DFT results

r2SCAN gives hexagonal Zn4InAlO7 (space group P63/mmc, #194) (uniaxial [1-100] strain of -2.4%, laterally clamped) an average nearest-neighbor distance of 1.941 Å, a shortest Zn–neighbor distance in the first coordination shell of 1.949 Å and a longest center-to-vertex distance in the Zn coordination polyhedron of 1.972 Å.
WC predicts that tetragonal WGe2 (space group I4/mmm, #139) has a volume per atom of 15.0 Å³/atom.
r2SCAN+rVV10 predicts that orthorhombic Cr2Te2BrI (space group Pmm2, #25) (ferromagnetically ordered) has a net magnetization of 1.02 Bohr magnetons per atom.
BEEF-vdW predicts that orthorhombic Ta5Ga6 (space group Cmmm, #65) has a density of states N(E) averaged over approximately EF ± 0.4 eV of 0.445 states/eV per atom.
MACE-MPA-0 (machine-learned potential) gives orthorhombic Hf3ZrSb4O2 (space group Amm2, #38) (remark: without LO-TO splitting) a top zone-centre optical mode of 661 cm-1.
r2SCAN predicts that PbCd2S3 (space group P3m1) has a volume per atom of 28.4 Å³/atom.
rev-vdW-DF2 gives OI2 (space group I41/amd) (at 0.5 GPa) a theoretical band gap of 0.00 eV.
PET-OMat-S (machine-learned potential) gives MoSi2-type Ti2Pd (space group I4/mmm) (+0.5% uniaxial strain along [001]) a strain energy per atom of 0.107 meV atom⁻¹ and a uniaxial stress (tension positive) of 0.391 GPa.
Measurements on TiO2 (anatase, I41/amd) find an electron mass of 1 m_e (smallest effective mass, slightly oxygen-deficient). r2SCAN gives ramsdellite-type TiO2 an electron band mass of 2.63 m_0.
r2SCAN gives orthorhombic MgV2S4 (space group Imm2, #44) (pressure: 4 GPa) a lattice parameter a of 3.205 Å, a b lattice parameter of 12.88 Å, a c of 5.471 Å, a mass per unit volume of 3.743 g/cc, an average nearest-neighbor distance of 2.359 Å and a V-site bond length averaged over the 6 nearest neighbours of 2.349 Å.
MACE-MPA-0 (machine-learned potential) gives tetragonal ScAgCr2O8 (space group I-4m2, #119) an incompressibility of 88 GPa.
LDA+SOC gives orthorhombic Ti3Mg5 (space group Pmmm, #47) a net magnetization of 0.00 Bohr magnetons per atom.
Measurements on unstrained SrTa2O6 (orthorhombic, Pnma) find a band gap of 4.4 eV. HSE06 predicts that trigonal SrTa2O6 (space group P-31m, #162) (under biaxial strain of +2.4% in the (10-10) plane, other dimensions fixed) has a theoretical Eg^dir of 5.979 eV, a strain energy per atom of 10.47 meV atom⁻¹ and an average in-plane stress (tensile positive) of 4.883 GPa.
WC+U predicts that tetragonal Ac2CrAlO6 (space group P4/mmm, #123) (remark: not the ground state) has a maximum local spin moment of 2.535 μB.
HISS gives orthorhombic Ta3Ti2W3 (space group Immm, #71) (ε_[001] = +1.6%, uniaxial) a theoretical band gap of 0.00 eV.
PBEsol gives SrNiF6 (space group R-3) a c33 of 57.22 GPa, a c44 of 21.56 GPa, a Poisson's ratio from the Hill-averaged bulk and shear moduli of 0.319, a longitudinal wave speed cL in a polycrystal of 3.153 km/s, a vt (polycrystal) of 1.625 km/s and a θD^el of 227.7 K.
PET-OMAD-S (machine-learned potential) predicts that monoclinic In3Ga4AlSb8 (space group Pm, #6) has a G_Hill of 21.95 GPa, a Young's modulus E in the Hill approximation of 56.59 GPa, a Poisson's ratio from the Hill-averaged bulk and shear moduli of 0.289, a Vickers hardness (empirical model) of 3.314 GPa, a longitudinal wave speed cL in a polycrystal of 3.678 km/s and a vt (polycrystal) of 2.003 km/s.
HSE06 predicts that orthorhombic Ta3BC3 (space group Imm2, #44) has a density of states N(E) averaged over approximately EF ± 0.2 eV of 0.240 states/eV per atom.
HSE06 gives GeSeS (space group P4/mbm) a heat of formation of 0.07 eV atom⁻¹.
PET-MAD-S 1.6 (machine-learned potential) predicts that monoclinic Pd8SbP2 (space group C2/m, #12) (-0.75% biaxial strain parallel to (100)) has a volume per atom of 15.3 Å³/atom.
PET-OMat-S+D3(BJ) (machine-learned potential) gives La2SnCl2 (space group R-3m) (remark: without LO-TO splitting) a top zone-centre optical mode of 191 cm-1.
PBEsol predicts that trigonal Eu2O2Se (space group P-3m1, #164) has a net magnetization of 2.40 Bohr magnetons per atom.
PBEsol predicts that monoclinic CuGeF4 (space group C2/c, #15) (pressure: 6 GPa) has a net magnetization of 0.16 Bohr magnetons per atom.
HSE06 predicts that tetragonal Cs2NiBrCl5 (space group I4mm, #107) (+2.4% biaxial strain parallel to (001)) has a volume per atom of 32.6 Å³/atom.